Simulation summary

- YbO (Fm-3m): r2SCAN interband ε2 (0.5 eV) 21, interband ε2 (0.75 eV) 23, interband ε2 (1 eV) 21, interband ε2 (1.25 eV) 14, interband ε2 (1.5 eV) 9.9, interband ε2 (2 eV) 6.3
- Li2 O18 P6 Sn1 (P1): r2SCAN electrons per atom (filled shells, O 2p) 5.0, band centre from the valence band top (filled shells, O 2p) -3.02 eV
- SrAgSeF (P4/nmm): r2SCAN mean Bader charge (Ag) 0.24 e, mean Bader charge (Sr) 1.63 e, mean Bader charge (Se) -1.01 e, mean Bader charge (F) -0.87 e
- tr3-calcium disilicide: r2SCAN daylight through a 10 nm film 31 %, width of hyperbolic range 0.06 eV, mean interband ε2 from 800 to 2500 nm 2.1